Computed values

* C8H24FeN2Se10Sn4 (I-4): r2SCAN+rVV10 shifted to the HSE06 gap long-wavelength refractive index 2.16, electronic dielectric constant 4.66, refractive index at 589 nm 2.50, zero-frequency electronic birefringence Δn(0) 0.035, birefringence Δn at 589 nm 0.102, absorption threshold for vertical transitions at α = 1 μm⁻¹ 2.06 eV
* FrZn4P3 (P4/mmm): r2SCAN shifted to the HSE06 gap long-wavelength refractive index 2.96, electronic dielectric constant 8.79, refractive index at 589 nm 3.31, zero-frequency electronic birefringence Δn(0) 0.133, birefringence Δn at 589 nm 0.118, absorption threshold for vertical transitions at α = 1 μm⁻¹ 2.14 eV
* CaPbMo2O8 (P-3m1): r2SCAN shifted to the HSE06 gap + spin-orbit coupling long-wavelength refractive index 1.94, electronic dielectric constant 3.78, refractive index at 589 nm 2.00, zero-frequency electronic birefringence Δn(0) 0.011, birefringence Δn at 589 nm 0.001, reciprocal dispersive power 25
* Li2WF6 (P42/mnm): r2SCAN+U shifted to the HSE06 gap long-wavelength refractive index 1.57, electronic dielectric constant 2.45, refractive index at 589 nm 1.59, zero-frequency electronic birefringence Δn(0) 0.021, birefringence Δn at 589 nm 0.028, absorption threshold for vertical transitions at α = 1 μm⁻¹ 5.90 eV
* C4H20N4O6P2Zn (P21/c): r2SCAN+rVV10 shifted to the HSE06 gap long-wavelength refractive index 1.63, electronic dielectric constant 2.65, refractive index at 589 nm 1.64, zero-frequency electronic birefringence Δn(0) 0.031, birefringence Δn at 589 nm 0.032, reciprocal dispersive power 65
* Rb3NaCe3Se8 (R-3m): r2SCAN+rVV10 shifted to the HSE06 gap long-wavelength refractive index 2.44, electronic dielectric constant 5.93, refractive index at 589 nm 3.07, zero-frequency electronic birefringence Δn(0) 0.309, birefringence Δn at 589 nm 0.656, absorption threshold for vertical transitions at α = 1 μm⁻¹ 1.69 eV
* K2NbBrCl6 (P1): r2SCAN+rVV10 shifted to the HSE06 gap long-wavelength refractive index 1.94, electronic dielectric constant 3.76, refractive index at 589 nm 1.67, zero-frequency electronic birefringence Δn(0) 0.269, birefringence Δn at 589 nm 0.314, absorption threshold for vertical transitions at α = 1 μm⁻¹ 1.66 eV
* MgInVS4 (Imma): r2SCAN shifted to the HSE06 gap long-wavelength refractive index 2.47, electronic dielectric constant 6.09, refractive index at 589 nm 2.86, zero-frequency electronic birefringence Δn(0) 0.212, birefringence Δn at 589 nm 0.765, absorption threshold for vertical transitions at α = 1 μm⁻¹ 1.98 eV
* RhSi2O(PO4)3 (P321): r2SCAN shifted to the HSE06 gap long-wavelength refractive index 1.62, electronic dielectric constant 2.62, refractive index at 589 nm 1.64, zero-frequency electronic birefringence Δn(0) 0.014, birefringence Δn at 589 nm 0.016, reciprocal dispersive power 54
* KAgPuCl6 (P-31c): r2SCAN+rVV10 shifted to the HSE06 gap long-wavelength refractive index 1.82, electronic dielectric constant 3.30, refractive index at 589 nm 1.97, zero-frequency electronic birefringence Δn(0) 0.093, birefringence Δn at 589 nm 0.396, absorption threshold for vertical transitions at α = 1 μm⁻¹ 1.90 eV
* EuGeN2 (I-42d): r2SCAN shifted to the HSE06 gap long-wavelength refractive index 2.46, electronic dielectric constant 6.06, refractive index at 589 nm 2.68, zero-frequency electronic birefringence Δn(0) 0.157, birefringence Δn at 589 nm 0.212, absorption threshold for vertical transitions at α = 1 μm⁻¹ 2.66 eV
* RbCeHgTe3 (Cmcm): r2SCAN+rVV10 shifted to the HSE06 gap long-wavelength refractive index 2.55, electronic dielectric constant 6.50, refractive index at 589 nm 2.80, zero-frequency electronic birefringence Δn(0) 0.155, birefringence Δn at 589 nm 0.212, absorption threshold for vertical transitions at α = 1 μm⁻¹ 2.50 eV
* calcium hydride bromide (P4/nmm): r2SCAN+rVV10 shifted to the HSE06 gap long-wavelength refractive index 1.92, electronic dielectric constant 3.67, refractive index at 589 nm 1.96, zero-frequency electronic birefringence Δn(0) 0.012, birefringence Δn at 589 nm 0.007, reciprocal dispersive power 30
* NaIn2I3 (Immm): r2SCAN+rVV10 shifted to the HSE06 gap long-wavelength refractive index 2.41, electronic dielectric constant 5.83, refractive index at 589 nm 2.71, zero-frequency electronic birefringence Δn(0) 0.155, birefringence Δn at 589 nm 0.292, absorption threshold for vertical transitions at α = 1 μm⁻¹ 2.40 eV
* RbHgBrF2 (P21/m): r2SCAN+rVV10 shifted to the HSE06 gap long-wavelength refractive index 1.71, electronic dielectric constant 2.93, refractive index at 589 nm 1.75, zero-frequency electronic birefringence Δn(0) 0.186, birefringence Δn at 589 nm 0.210, reciprocal dispersive power 27
* LiBa2ReN4 (P21/m): r2SCAN shifted to the HSE06 gap long-wavelength refractive index 2.33, electronic dielectric constant 5.44, refractive index at 589 nm 2.46, zero-frequency electronic birefringence Δn(0) 0.045, birefringence Δn at 589 nm 0.062, reciprocal dispersive power 13